Computed values

crystal, space group, method, directionally averaged Drude plasma energy [eV]
BaSi, Cmcm, "r2SCAN+rVV10, from the Fermi surface", 1.78
AgAuMn2, I4/mmm, "r2SCAN, from the Fermi surface", 5.23
Y3Ru2Te2, R-3m, "r2SCAN, from the Fermi surface", 2.76
Co2Ge3Mg3, Cmcm, "r2SCAN, from the Fermi surface", 3.35
Mo2Pb2PdSe4, P-3m1, "r2SCAN+rVV10, from the Fermi surface", 3.79
Pt4SbTe3, Pm, "r2SCAN+rVV10, from the Fermi surface", 5.39
Cu3P, P63/mmc, "r2SCAN+rVV10, from the Fermi surface", 2.67
γ′-Fe4N, -, "r2SCAN, from the Fermi surface", 3.24
ITeZr, Pmmn, "r2SCAN+rVV10, from the Fermi surface", 3.35
CLu2Pb, P63/mmc, "r2SCAN+rVV10, from the Fermi surface", 4.67
AsSn2, P-3m1, "r2SCAN+rVV10, from the Fermi surface", 8.62
Ga2PbRh3, P6/mmm, "r2SCAN+rVV10, from the Fermi surface", 3.91